Relaxed structures from a DFT study of the reaction O-H* + GeH4 → O-GeH3* + H2 (first ligand exchange) on α-cristobalite SiO2(101) with 4.9 single silanols per nm²

They can include metastable forms, forms that only their symmetry keeps from distorting, and reference structures, such as a clean host or a free molecule. Many lattices were held, and may come from another functional. Learned potentials proposed many of the starting structures, and made any amorphous part.

A slab (1 Ge, 18 H, 64 O and 32 Si atoms), relaxed in r2SCAN+rVV10 with the first 40 atoms held:
115
Lattice="12.8567 0 0 -2.0524 12.6918 0 0 0 27.5" pbc="T T F"
H 7.08 2.814 6
H 3.353 5.987 6
H -0.375 9.16 6
H 8.755 12.333 6
H 1.73 0.184 6.474
H 10.859 3.357 6.474
H 7.132 6.53 6.474
H 3.405 9.703 6.474
O 5.86 1.102 7.332
O 2.133 4.275 7.332
O 11.262 7.448 7.332
O 7.535 10.621 7.332
Si 6.589 2.542 7.355
Si 2.862 5.715 7.355
Si -0.866 8.888 7.355
Si 8.264 12.061 7.355
Si 2.254 0.295 7.843
O 9.267 0.518 7.773
Si 11.383 3.467 7.843
O 5.539 3.691 7.773
Si 7.656 6.64 7.843
O 1.812 6.864 7.773
Si 3.929 9.813 7.843
O 10.941 10.037 7.773
O 0 2.816 7.898
O 9.129 5.989 7.898
O 5.402 9.162 7.898
O 1.675 12.335 7.898
Si 5.232 0.017 8.345
O 2.383 1.84 8.29
Si 1.505 3.19 8.345
O 11.512 5.013 8.29
Si 10.634 6.363 8.345
O 7.785 8.186 8.29
Si 6.907 9.536 8.345
O 4.058 11.358 8.29
O 7.806 2.577 8.414
O 4.078 5.75 8.414
O 0.351 8.923 8.414
O 9.481 12.096 8.414
Si 9.108 1.722 8.849
O 10.408 2.678 8.864
Si 5.378 4.891 8.852
O 6.679 5.849 8.865
Si 1.65 8.065 8.853
O 2.954 9.02 8.867
Si 10.781 11.238 8.854
O -0.773 12.194 8.866
O 5.257 0.648 9.83
O 1.529 3.838 9.821
O 10.658 7.016 9.819
O 6.901 10.167 9.832
O 8.933 1.149 10.348
O 5.189 4.291 10.341
O 1.443 7.487 10.349
O 10.586 10.67 10.356
O 0.066 2.177 11.232
O 9.152 5.387 11.219
O 1.723 11.687 11.239
Si 4.574 0.406 11.267
Si 0.85 3.596 11.258
Si 9.967 6.786 11.253
O 5.43 8.555 11.298
Si 6.232 9.962 11.287
O 3.559 1.624 11.584
O -0.172 4.802 11.584
O 8.967 8.008 11.584
O 5.25 11.2 11.62
Si 9.401 1.404 11.877
Si 5.655 4.524 11.876
Si 1.916 7.692 11.886
Si 11.054 10.886 11.893
O 7.128 3.921 12.145
O 3.381 7.066 12.123
O -0.335 10.267 12.145
O 10.859 0.777 12.165
O 9.534 2.977 12.219
O 5.771 6.097 12.208
O 2.039 9.259 12.26
O -1.678 12.453 12.265
O 5.71 0.418 12.418
Si 12.411 1.146 12.382
O 2.009 3.615 12.389
Si 8.67 4.333 12.36
O 11.12 6.781 12.389
Si 4.922 7.459 12.39
O 7.407 9.977 12.403
Si 1.214 10.64 12.376
Si 3.33 2.745 12.734
Si -0.413 5.917 12.737
Si 8.729 9.112 12.748
O 8.322 0.669 12.826
O 4.601 3.743 12.827
O 0.854 6.917 12.834
O 9.995 10.116 12.846
Si 5.028 12.32 12.778
O -0.199 1.841 13.838
O 8.909 5.016 13.823
O 1.447 11.322 13.841
O 5.102 8.044 13.891
O 2.978 2.013 14.148
H 9.821 4.98 14.149
O -0.769 5.179 14.147
H 0.715 1.808 14.16
H 6.009 8.14 14.21
O 8.396 8.375 14.162
H 2.336 11.22 14.208
O 4.824 11.649 14.227
H 3.349 1.134 14.292
H -0.405 4.297 14.29
H 8.731 7.48 14.288
H 7.428 11.542 14.919
Ge 6.044 11.33 15.516
H 5.795 9.897 15.954
H 5.731 12.33 16.621

A slab (1 Ge, 18 H, 64 O and 32 Si atoms), relaxed in r2SCAN+rVV10 with the first 40 atoms held:
115
Lattice="12.8567 0 0 -2.0524 12.6918 0 0 0 27.5" pbc="T T F"
H 7.08 2.814 6
H 3.353 5.987 6
H -0.375 9.16 6
H 8.755 12.333 6
H 1.73 0.184 6.474
H 10.859 3.357 6.474
H 7.132 6.53 6.474
H 3.405 9.703 6.474
O 5.86 1.102 7.332
O 2.133 4.275 7.332
O 11.262 7.448 7.332
O 7.535 10.621 7.332
Si 6.589 2.542 7.355
Si 2.862 5.715 7.355
Si -0.866 8.888 7.355
Si 8.264 12.061 7.355
Si 2.254 0.294 7.843
O 9.266 0.518 7.774
Si 11.383 3.467 7.843
O 5.539 3.691 7.774
Si 7.656 6.64 7.843
O 1.812 6.864 7.774
Si 3.929 9.813 7.843
O 10.942 10.037 7.774
O 0 2.816 7.898
O 9.129 5.989 7.898
O 5.402 9.162 7.898
O 1.675 12.335 7.898
Si 5.232 0.017 8.345
O 2.383 1.84 8.29
Si 1.505 3.19 8.345
O 11.512 5.013 8.29
Si 10.634 6.363 8.345
O 7.785 8.186 8.29
Si 6.907 9.536 8.345
O 4.058 11.358 8.29
O 7.806 2.577 8.414
O 4.078 5.75 8.414
O 0.351 8.923 8.414
O 9.48 12.096 8.414
Si 9.107 1.719 8.854
O 10.409 2.676 8.865
Si 5.379 4.893 8.854
O 6.681 5.848 8.866
Si 1.651 8.066 8.855
O 2.955 9.02 8.867
Si 10.776 11.238 8.851
O -0.774 12.189 8.868
O 5.256 0.632 9.838
O 1.53 3.828 9.826
O 10.664 7.009 9.821
O 6.929 10.181 9.822
O 10.535 10.662 10.34
O 8.925 1.149 10.353
O 5.188 4.329 10.358
O 1.458 7.502 10.359
O 0.088 2.147 11.239
O 9.192 5.343 11.218
O 5.454 8.528 11.229
Si 4.595 0.404 11.291
Si 0.859 3.573 11.266
Si 9.981 6.758 11.255
Si 6.251 9.941 11.26
O 1.72 11.699 11.281
O 3.597 1.637 11.605
O -0.166 4.777 11.598
O 8.959 7.962 11.586
O 5.241 11.153 11.595
Si 9.394 1.369 11.89
Si 5.659 4.549 11.893
Si 1.917 7.707 11.901
Si 11.037 10.847 11.868
O -0.353 10.205 12.037
O 10.865 0.758 12.147
O 7.131 3.939 12.147
O 3.394 7.109 12.152
O 9.512 2.937 12.26
O 5.773 6.116 12.269
O 2.016 9.267 12.311
O -1.681 12.408 12.262
O 5.748 0.412 12.425
Si 12.418 1.109 12.379
O 2.016 3.602 12.399
Si 8.68 4.314 12.37
O 11.136 6.769 12.389
Si 4.941 7.495 12.377
O 7.41 9.946 12.389
Si 1.165 10.643 12.382
Si -0.401 5.902 12.743
Si 8.725 9.074 12.743
O 8.333 0.599 12.832
Si 3.349 2.755 12.75
O 4.606 3.77 12.844
O 0.869 6.9 12.838
O 9.999 10.067 12.839
Si 5.037 12.258 12.771
O -0.193 1.792 13.841
O 8.917 5.019 13.824
O 5.169 8.198 13.834
O 1.314 11.333 13.832
H 0.719 1.755 14.164
O 3.008 2.032 14.172
H 9.824 4.97 14.161
O -0.756 5.181 14.161
H 6.079 8.174 14.165
O 8.372 8.334 14.152
H 4.96 10.569 14.226
O 4.839 11.526 14.203
H -0.377 4.309 14.324
H 8.705 7.436 14.274
H 3.464 1.202 14.354
H 2.791 9.569 15.241
Ge 1.723 10.635 15.439
H 0.427 10.055 15.996
H 2.206 11.833 16.242

A slab (1 Ge, 18 H, 64 O and 32 Si atoms), relaxed in r2SCAN+rVV10 with the first 40 atoms held:
115
Lattice="12.8567 0 0 -2.0524 12.6918 0 0 0 27.5" pbc="T T F"
H 7.08 2.814 6
H 3.353 5.987 6
H -0.375 9.16 6
H 8.755 12.333 6
H 1.73 0.184 6.474
H 10.859 3.357 6.474
H 7.132 6.53 6.474
H 3.405 9.703 6.474
O 5.86 1.102 7.332
O 2.133 4.275 7.332
O 11.262 7.448 7.332
O 7.535 10.621 7.332
Si 6.589 2.542 7.355
Si 2.862 5.715 7.355
Si -0.866 8.888 7.355
Si 8.264 12.061 7.355
Si 2.254 0.295 7.843
O 9.267 0.518 7.773
Si 11.383 3.467 7.843
O 5.539 3.691 7.773
Si 7.656 6.64 7.843
O 1.812 6.864 7.773
Si 3.929 9.813 7.843
O 10.941 10.037 7.773
O 0 2.816 7.898
O 9.129 5.989 7.898
O 5.402 9.162 7.898
O 1.675 12.335 7.898
Si 5.232 0.017 8.345
O 2.383 1.84 8.29
Si 1.505 3.19 8.345
O 11.512 5.013 8.29
Si 10.634 6.363 8.345
O 7.785 8.186 8.29
Si 6.907 9.536 8.345
O 4.058 11.358 8.29
O 7.806 2.577 8.414
O 4.078 5.75 8.414
O 0.351 8.923 8.414
O 9.481 12.096 8.414
Si 9.107 1.72 8.853
O 10.409 2.677 8.865
Si 5.379 4.893 8.854
O 6.681 5.848 8.866
Si 1.65 8.066 8.855
O 2.954 9.02 8.867
Si 10.776 11.238 8.851
O -0.773 12.189 8.868
O 5.256 0.629 9.839
O 1.531 3.829 9.825
O 10.667 7.008 9.821
O 6.929 10.178 9.823
O 10.534 10.662 10.34
O 8.926 1.151 10.354
O 5.187 4.328 10.357
O 1.455 7.5 10.358
O 0.104 2.135 11.234
O 9.202 5.333 11.212
O 5.459 8.519 11.228
Si 4.602 0.397 11.294
Si 0.865 3.565 11.265
Si 9.986 6.75 11.254
Si 6.254 9.933 11.262
O 1.729 11.691 11.287
O 3.6 1.626 11.611
O -0.169 4.761 11.603
O 8.96 7.95 11.587
O 5.244 11.143 11.603
Si 9.399 1.365 11.89
Si 5.662 4.543 11.893
Si 1.917 7.698 11.899
Si 11.037 10.84 11.867
O -0.351 10.197 12.03
O 10.872 0.756 12.14
O 7.135 3.936 12.14
O 3.395 7.101 12.142
O 9.516 2.932 12.269
O 5.774 6.109 12.274
O 2.014 9.256 12.316
O -1.678 12.4 12.271
O 5.758 0.408 12.425
Si 12.425 1.104 12.376
O 2.023 3.6 12.395
Si 8.684 4.31 12.367
O 11.141 6.761 12.388
Si 4.941 7.488 12.375
O 7.414 9.935 12.391
Si 1.165 10.635 12.382
Si -0.399 5.89 12.744
Si 8.728 9.063 12.744
O 8.343 0.591 12.832
Si 3.353 2.749 12.752
O 4.613 3.759 12.845
O 0.873 6.886 12.836
O 10.002 10.057 12.837
Si 5.044 12.252 12.775
O -0.189 1.796 13.835
O 8.917 5.024 13.818
O 5.16 8.193 13.832
O 1.306 11.32 13.836
H 0.724 1.764 14.157
O 3.003 2.029 14.173
H 9.822 4.973 14.159
O -0.753 5.174 14.165
H 6.067 8.164 14.172
O 8.383 8.321 14.153
H 4.949 10.569 14.236
O 4.849 11.528 14.211
H -0.393 4.293 14.318
H 8.702 7.416 14.263
H 3.446 1.193 14.355
H 2.771 9.577 15.277
Ge 1.626 10.566 15.439
H 0.331 9.883 15.865
H 1.976 11.749 16.329
